Computed values

According to r2SCAN meta-GGA, cubic La6 Sc1 Tl1 (space group Fm-3m) has a volume per atom of 33.2 Å³/atom.
According to r2SCAN+rVV10, from the Fermi surface, tetragonal Nd2 Sb1 Te3 (space group P4mm) has an average plasma frequency of 4.02 eV.
At the r2SCAN+rVV10 level, AlCl3 (space group C2/m) shows a calculated density of 2.52 g cm⁻³, a decomposition energy (negative if stable) of -530 meV/atom and an atomisation energy per atom of 3.76 eV atom⁻¹. As measured, AlCl3 (C2/m) has a density of 2.48 g/cm³ (298 K) and a cohesive energy of 3.59 eV per atom (heats of formation).
At the r2SCAN meta-GGA level, Li2GeTeO6 (space group R3) (no spin) shows a calculated density of 5.50 g cm⁻³ and an atomisation energy per atom of 4.32 eV atom⁻¹.
At the r2SCAN meta-GGA level, tetragonal As4 Cu1 Ge1 In1 Si1 (space group I-4) shows a net magnetic moment μ of 0.00 μ_B/atom.
At the anisotropic Eliashberg theory in r2SCAN level, NaPb4S5 (space group I4/m) shows a r2SCAN superconducting critical temperature from the anisotropic Eliashberg equations of 2.3 K.
According to r2SCAN meta-GGA, cubic Bi1 Rh1 S1 (space group P2$_1$3) has a net magnetic moment μ of 0.00 μ_B/atom.
According to at 0 K, r2SCAN+rVV10, hexagonal Cl1 I1 Sn1 (space group P6$_3$mc) has a largest component of the clamped Pockels tensor of 6.72 pm/V, a maximum n³r (clamped) of 74.8 pm/V and a constant-strain n³r normalised by the permittivity along the field for the most favourable direction of 6.49 pm/V.